CH3NC(CH3)NC on Al/Rh-terminated RhAl(110) | rev-vdW-DF2 (remark: this method missed its lab check) | formation energy (against CH4(g), NH3(g) and H2(g)): 4.62 eV
gas-phase dissociative electron attachment e⁻ + FeCp(OH) → Fe(OH)⁻ + Cp | ωB97M-V//ωB97X-D3(BJ) (remark: not checked against measurements) | thermochemical threshold energy at 0 K: 2.43 eV
Se-substitutional Ge in freestanding ML 2H-MoSe2 | rev-vdW-DF2 (remark: such values missed their lab check) | transition level above valence band (-1/-2): 1.75 eV | transition level below conduction band (-1/-2): -0.26 eV | transition level relative to the vacuum level (-1/-2): -3.78 eV
amorphous-phase HfSiO4, reaction Si-O + H2O → Si-OH + H-O of one molecule with one Si-O bond, TS, one representative site with initial d(Si–O) = 1.62 Å and ∠Si–O–Si = 133°, attacked Si neighbors 4 O, leaving O neighbors 2 Si | r2SCAN+rVV10 (remark: a learned potential made the glass) | Bader charge of the attacked Si: 3.25 e | Bader charge of the leaving O: -1.52 e | Bader charge of the molecule's O: -1.36 e | Bader charge of the transferred H: 0.64 e
OH-terminated Cu2O(100) (5.6 bridging groups per nm², a model for native Cu oxide) relative to OH-terminated amorphous SiO2 (4.1 groups per nm²), initial uptake of bis(cyclopentadienyl)dihydridomolybdenum with no inhibitor, precursor partial pressure 10 Pa | transition-state theory on HSE06-D3(BJ)//r2SCAN+rVV10 (no better than guessing on published processes) (remark: r2SCAN+rVV10 missed its lab check on sticking probabilities; first steps on ideal surfaces, not a film's selectivity; one patch of a glass that a learned potential made; the limits are for a further step that takes 1 s or no time; the slab has a lower form; this approach missed its lab check on selectivity; uptake on SiO2 may be too high; uptake on oxidised Cu may be too low) | lower limit of log10 of the uptake rate on oxidised Cu over that on SiO2 (150 °C): -17.1 | lower limit of log10 of the uptake rate on oxidised Cu over that on SiO2 (250 °C): -9.5 | upper limit of log10 of the uptake rate on oxidised Cu over that on SiO2 (150 °C): -9.1 | upper limit of log10 of the uptake rate on oxidised Cu over that on SiO2 (250 °C): -7.4
amorphous In-Ga-Zn oxide (In:Ga:Zn = 1:2:1), Zn atom (bonded to 4 O; 3.90 Å from the defect) (the higher in coupling of 2 such) at an O vacancy (charge +2; the missing O was bonded to 1 In, 2 Ga and 1 Zn; nearest metals Ga at 2.4 Å, Zn at 2.5 Å, In at 2.5 Å, Ga at 2.8 Å and Ga at 3.6 Å) | LAK on r2SCAN geometries (remark: such values missed their lab check; a learned potential made the glass) | quadrupole coupling C_Q of ⁶⁷Zn: 23.2 MHz
0.5 ML O(3-fold hollow)/Mo(110)-(2×1), Cl atom (in Cl4Mo; bonded to Mo; one of 2 alike) of reacted MoCl5 (split into Cl4Mo (on Mo and O) and Cl (on Mo)), coverage = 0.89/nm2 | r2SCAN ΔSCF on r2SCAN+rVV10 geometries (remark: its lab check passed, but had no case like this; other products may be lower) | core-level Cl 2p3/2 binding energy (from the Fermi level, calibrated to one measured line): 197.37 eV
wurtzite GaN containing 4.17 at.% indium relative to total cations, zero stress, one Ga46In2N48 special quasirandom structure (SQS), single-domain | DFT-r2SCAN (remark: not checked against measurements) | piezoelectric constant e33: 0.75 C/m² | piezoelectric constant e31: -0.42 C/m² | piezoelectric constant e15: -0.29 C/m² | piezoelectric constant e31,f of a clamped film: -0.60 C/m²
reaction AlCl3(py)(g) + e⁻ → AlCl3⁻(g) + C5H5N(g), py: pyridine | r2SCAN-D4//ωB97X-D3(BJ) (remark: not checked against measurements) | thermochemical threshold energy at 0 K: 0.30 eV
otherwise H-terminated Ge(110), reaction SiH2CH3* → SiH* + CH4(g) (elimination from an adsorbed fragment; the group's CH3 leaves with one of its own H atoms) at two bonded surface atoms (Ge-SiH2CH3 and Ge-H), surface cell area 1.36 nm² | RPBE//r2SCAN+rVV10 (remark: not checked against measurements) | activation barrier (from the start of the path): 2.61 eV | reverse barrier (from the adsorbed products): 1.29 eV
one Se atom on free-standing graphene with a six-atom hole (one ring) | r2SCAN+rVV10 (remark: not checked against measurements; roughly relaxed, and needn't be a minimum or a saddle) | energy relative to the free atom (held at the neck of the widest channel): -4.03 eV
clean TiN(100) surface, tricarbonyl(trimethylenemethane)ruthenium adsorbed on a full inhibitor layer of hexafluoroacetylacetone (enol) (bound by Hhfac → C5HO2F6* + ½ H2; 2.8 per nm²), less one molecule per cell,, 1.78 nm² surface unit cell | r2SCAN+rVV10 (remark: not checked against measurements; its electronic state is in doubt) | molecular adsorption energy (negative if bound): -0.82 eV
Mo(HCl)(NH2) adsorbed on Mo/N-terminated β-Mo2N(001) | r2SCAN+rVV10//rev-vdW-DF2 (remark: the same calculation in rev-vdW-DF2 missed its lab check; some starts fell apart, so it may be short-lived) | formation energy (against Mo(s), HCl(g), NH3(g) and H2(g)): -0.01 eV
pseudomorphic Cu on Pd(110) | r2SCAN+rVV10 (remark: this method missed its lab check on wetting; the program warned about an electronic state; the slab's magnetism may be an artefact) | energy per atom to add monolayer 1 from the unstrained bulk metal (negative if it wets): -0.23 eV | energy per atom to add monolayer 2 from the unstrained bulk metal: 0.21 eV | change in surface energy from the first monolayer, against the bulk metal: -0.34 J/m² | binding energy per atom of the first monolayer against free atoms (positive if bound): 4.36 eV | energy per atom to bury the first monolayer under the substrate's top layer: 0.10 eV
NH3 on InP(100)-(2×2) whose top layer is P dimers, each capped by one H, molecularly adsorbed at 0.72 per nm² | r2SCAN+rVV10 (remark: not checked against measurements) | adsorption energy (negative if bound): -0.51 eV
F⁻ attack on SiCl2(OH)-Cl in water with cleavage of the Si–Cl bond, 3 additional explicit H₂O, etchant at 1 mol L⁻¹, alternative pathway (associative) rather than the lowest found | DLPNO-CCSD(T)/CBS//B3LYP-D4 plus ωB97M-V/SMD solvation (remark: this method missed its lab check) | Gibbs energy barrier at 25 °C (largest rise from the reactants or any minimum reached first): 56.7 kJ/mol